DFT results

* zinc-blende GaP (space group F-43m), N on P's site next to Si on Ga's site, charge 0, spin 1/2, about Cs symmetry, nucleus: P with 4 Ga at 2.36 to 2.38 Å, 6.13 Å from the atom with the most spin, mean of 2 alike: DD-PBE0 on HSE06 geometries (remark: probably depends on the cell's size; the isotropic part lacks core polarization) isotropic ³¹P hyperfine coupling a 85.7 MHz, axial ³¹P hyperfine coupling b (A∥ = a + 2b) 2.70 MHz
* InP (indium phosphide), H(i)-v(P) pair, charge +1, spin 1/2, about Cs symmetry, nucleus: P with 4 In at 2.55 to 2.60 Å, 2.6 Å from the atom with the most spin: DD-PBE0 on HSE06 geometries (remark: this charge is never the stable one; the isotropic part lacks core polarization) isotropic ³¹P hyperfine coupling a 92.4 MHz, axial ³¹P hyperfine coupling b (A∥ = a + 2b) 13.4 MHz